Simulation summary

Crystal, Symmetry, Theory, Density of states at the Fermi level [per eV per atom]
Ga3Pt2Ba4, C2/m, r2SCAN meta-GGA, 0.55
Mo2Nb3Ta2, C2/m, r2SCAN meta-GGA, 0.91
V2AlSe4, Fd-3m, r2SCAN meta-GGA, 0.75
Bi2Pd3Se, C2/c, r2SCAN meta-GGA, 0.36